Simulation summary

Compound	System	Method	Remark	Result
a-HfO$_{2}$ with an OH site density of 6.7 sites/nm²	reaction O-H* + Si3H8 → O-SiH(SiH3)2* + H2, cell footprint 1.19 nm², gas pressure set to 10 Pa	transition-state theory on HSE06-D3(BJ)//r²SCAN+rVV10	not checked against measurements; one patch of a glass that a learned potential made	log10 of the rate constant of desorption of the gaseous product in s⁻¹ (250 °C) 13.0
methylated amorphous SiO$_{2}$ with 2.8 Si-CH$_{3}$/nm² and 1.4 OH/nm² (model of SiOCH)	reaction C2H3O2* + HCl → AcOH + Cl* at a full inhibitor layer of acetic acid (bound by AcOH + OH* → C2H3O2* + H2O; 0.7 per nm²), lateral cell area: 1.45 nm²	ωB97M-V//r²SCAN+rVV10	r2SCAN+rVV10 missed its lab check on layers' densities and losses; one patch of a glass that a learned potential made; the slab may have a lower form	reaction energy (from the separated reactants to the adsorbed products) -0.29 eV; reaction energy (from the separated reactants to the separated products) 0.13 eV; desorption energy of the gaseous product 0.42 eV
clean TiN(100)	reaction [C4H10O3Si]H* + RuO4 → [C4H10O3Si]ORuO2(OH)* at a full inhibitor layer of butyltrihydroxysilane (bound by Si(nBu)(OH)3 → SiC4H11O3* + ½ H2; 5.6 per nm²), lateral cell area: 1.78 nm²	r²SCAN+rVV10	not checked against measurements	transition-state energy (relative to the separated reactants) 0.61 eV; activation barrier (from the adsorbed state) 1.24 eV; reaction energy (from the separated reactants to the adsorbed products) -1.60 eV
clean copper (111) surface	full inhibitor layer of diethyl disulfide (bound by Et2S2 → 2 C2H5S*), 2.7 molecules per nm² in a 1.48 nm² surface cell	RPBE//r²SCAN+rVV10	r2SCAN+rVV10 missed its lab check on layers' densities and losses	mean reaction energy per molecule -0.56 eV
clean tungsten (110) surface	reaction SiH3(NSi2H6) → SiH2(NSi2H6)* + H* at a full inhibitor layer of aniline (bound by aniline → C6H6N* + ½ H2; 2.7 per nm²), cell footprint 1.48 nm², gas pressure set to 10 Pa	transition-state theory on rev-vdW-DF2//r²SCAN+rVV10	not checked against measurements; from a constrained structure, not a true saddle; the inhibitors move aside, over an unknown barrier; the rate leaves out the wait in a deeper state, so may be far too fast; the top may be a constrained point on the way into the layer; with estimated vibrations	Arrhenius activation energy of the reaction from the adsorbed state (250 °C) 0.37 eV; log10 of the rate constant of the reaction from the adsorbed state in s⁻¹ (250 °C) 8.5; log10 of the reverse rate constant in s⁻¹ (250 °C) -3.0; log10 of the reaction probability per collision (250 °C) -2.8
clean ruthenium (0001) surface	reaction Ru(tmm)(CO)3 → C7H5O3Ru* + H* (by C-H scission; Ru(tmm)(CO)3 = tricarbonyl(trimethylenemethane)ruthenium) at a full inhibitor layer of dichlorodimethylsilane (bound by SiMe2Cl2 → SiC2H5Cl2* + ½ H2; 2.5 per nm²), cell footprint 1.57 nm², gas pressure set to 10 Pa	transition-state theory on rev-vdW-DF2//r²SCAN+rVV10	not checked against measurements; a higher saddle may lie on the way; an unconfirmed saddle; may include the layer's own decomposition; other bonds change too; the true top may be higher; with estimated vibrations	log10 of the reaction probability per collision (250 °C) 0.0